Calculated properties

formula & symmetry & functional & result \\
\hline
Sn3Bi2Sb6 & R-3m & r2SCAN+rVV10 & mean Bader charge (Sn) 0.37 e; mean Bader charge (Bi) 0.04 e; mean Bader charge (Sb) -0.20 e \\
Y6RhAs2 & P-62m & r2SCAN+rVV10 & mean Bader charge (Y) 1.26 e; mean Bader charge (Rh) -3.25 e; mean Bader charge (As) -2.16 e \\
Tl2HfI2Br4 & C2/m & r2SCAN+rVV10 & mean Bader charge (Tl) 0.71 e; mean Bader charge (Hf) 2.24 e; mean Bader charge (I) -0.56 e; mean Bader charge (Br) -0.64 e \\
ScMg$_{2}$ZrCu$_{2}$Au$_{2}$ & P$\bar{4}$m2 & r²SCAN & mean Bader charge (Sc) 1.59 e; mean Bader charge (Mg) 1.58 e; mean Bader charge (Zr) 1.58 e; mean Bader charge (Cu) -1.03 e; mean Bader charge (Au) -2.13 e \\
Np3CmO8 & P-1 & r2SCAN+U & mean Bader charge (Np) 2.62 e; mean Bader charge (Cm) 2.17 e; mean Bader charge (O) -1.25 e \\
RuIrGa$_{2}$ & Fm$\bar{3}$m & r²SCAN & mean Bader charge (Ru) -0.44 e; mean Bader charge (Ir) -1.08 e; mean Bader charge (Ga) 0.76 e \\
C$_{3}$H$_{3}$F$_{3}$NNaO$_{3}$S & Pnma & r2SCAN+rVV10 & mean Bader charge (Na) 0.91 e; mean Bader charge (C) 0.95 e; mean Bader charge (O) -1.41 e; mean Bader charge (N) -1.39 e; mean Bader charge (H) 0.12 e; mean Bader charge (S) 3.53 e \\
VMoRh3 & C2/c & r²SCAN & mean Bader charge (V) 1.15 e; mean Bader charge (Mo) 0.72 e; mean Bader charge (Rh) -0.62 e \\
Sr2Ir2Zn3 & C2/m & r²SCAN & mean Bader charge (Sr) 1.32 e; mean Bader charge (Ir) -1.40 e; mean Bader charge (Zn) 0.06 e \\
Cu$_{4}$FeSe$_{4}$ & I$\bar{4}$2m & r²SCAN & mean Bader charge (Cu) 0.44 e; mean Bader charge (Fe) 0.93 e; mean Bader charge (Se) -0.67 e \\
LaMgPd$_{4}$ & F$\bar{4}$3m & r²SCAN & mean Bader charge (La) 1.48 e; mean Bader charge (Mg) 1.44 e; mean Bader charge (Pd) -0.73 e \\
ScI2Cl & C2/m & r2SCAN+rVV10 & mean Bader charge (Sc) 1.87 e; mean Bader charge (I) -0.59 e; mean Bader charge (Cl) -0.70 e \\
LiZr$_{2}$(AsO$_{4}$)$_{3}$ & R$\bar{3}$c & r²SCAN & mean Bader charge (Li) 0.94 e; mean Bader charge (Zr) 2.79 e; mean Bader charge (As) 2.93 e; mean Bader charge (O) -1.27 e \\
Ni$_{3}$In$_{2}$Se$_{2}$ shandite & - & r²SCAN & mean Bader charge (Ni) -0.03 e; mean Bader charge (In) 0.65 e; mean Bader charge (Se) -0.61 e \\
Na$_{3}$DyY$_{2}$S$_{6}$ & C2/m & r²SCAN & mean Bader charge (Na) 0.87 e; mean Bader charge (Dy) 1.96 e; mean Bader charge (Y) 2.03 e; mean Bader charge (S) -1.44 e \\
Ni$_{2}$Rh$_{3}$Cu & C2/c & r²SCAN & mean Bader charge (Ni) 0.17 e; mean Bader charge (Rh) -0.16 e; mean Bader charge (Cu) 0.14 e \\
Ag2SiTe3 & Imm2 & r2SCAN+rVV10 & mean Bader charge (Ag) 0.14 e; mean Bader charge (Si) 0.78 e; mean Bader charge (Te) -0.35 e \\
Ca2AgAu3Ge4 & P-4m2 & r²SCAN & mean Bader charge (Ca) 1.46 e; mean Bader charge (Ag) -0.22 e; mean Bader charge (Au) -0.95 e; mean Bader charge (Ge) 0.04 e \\
FeAlBr$_{6}$ & Cm & r2SCAN+U+rVV10 & mean Bader charge (Fe) 1.41 e; mean Bader charge (Al) 2.35 e; mean Bader charge (Br) -0.63 e \\
Sc$_{4}$MgGe$_{4}$ & Pnma & r²SCAN & mean Bader charge (Sc) 1.49 e; mean Bader charge (Mg) 1.57 e; mean Bader charge (Ge) -1.88 e \\
Mg$_{2}$In$_{8}$Ga & P4/mmm & r²SCAN & mean Bader charge (Mg) 1.43 e; mean Bader charge (In) -0.33 e; mean Bader charge (Ga) -0.21 e \\
WC-type vanadium nitride & - & r²SCAN & mean Bader charge (V) 1.49 e; mean Bader charge (N) -1.49 e \\
X2-Y2SiO5 & C2/c & r²SCAN & mean Bader charge (Y) 2.28 e; mean Bader charge (Si) 3.31 e; mean Bader charge (O) -1.57 e \\
RuCuZn$_{4}$ & Cmmm & r²SCAN & mean Bader charge (Ru) -0.71 e; mean Bader charge (Cu) -0.21 e; mean Bader charge (Zn) 0.23 e \\